Calculated properties

When HgBeSe2 in Pna21 is calculated with r2SCAN meta-GGA, the elastic constant (C11) is 97.4 GPa, the elastic constant (C12) is 46.8 GPa, the elastic constant (C13) is 34.3 GPa, the elastic constant (C22) is 106 GPa, the elastic constant (C23) is 39.0 GPa and the elastic constant (C33) is 126 GPa.
When Cd1 La1 Mg1 Ni1 in Cmc2<sub>1</sub> is calculated with r2SCAN meta-GGA, the resistivity times mean free path along worst axis is 32.6 ×10⁻¹⁶ Ω m².
When Co4 Fe1 Ga3 in R-3m is calculated with r2SCAN meta-GGA, the bulk modulus is 177 GPa.
We ran r2SCAN meta-GGA on La2PdZn3Al4 in P-4m2 and found that its absorption of a small sphere in water (400 to 700 nm) is 17 μm²/μm³ and its absorption of a small sphere in water (700 to 1350 nm) is 5.9 μm²/μm³.
We ran r2SCAN meta-GGA on Am4 O11 Pa2 in C2 and found that its electron density of states mass is 4.7 m_e, its effective density of conduction states at 300 K is 2.5e+20 per cm³, its distance to the next conduction band of its spin is 0.57 eV, its distance to the conduction bottom of the other spin is 1.08 eV, its hole mass is 28 m_e and its hole density of states mass is 17 m_e.
We ran r2SCAN meta-GGA on Ca2H2(CN2) in P-3m1 and found that its electrons per atom (filled shells, C 2p) is 1.9, its band centre from the valence band top (filled shells, C 2p) is -4.85 eV, its electrons per atom (filled shells, N 2p) is 4.1, its band centre from the valence band top (filled shells, N 2p) is -3.19 eV, its electrons per atom (filled shells, H 1s) is 1.7 and its band centre from the valence band top (filled shells, H 1s) is -1.57 eV.
When La6 P1 Se5 in C2/m is calculated with r2SCAN+rVV10, the formation energy is -2.24 eV per atom.
When Al1 In1 Se1 Te3 Zn1 in P1 is calculated with r2SCAN+rVV10, the hole mass (at 9° from [1−10]) is 0.23 m_e, the hole mass (at 18° from the normal to the ab plane) is 0.73 m_e and the hole mass (at 15° from [110]) is 3.1 m_e.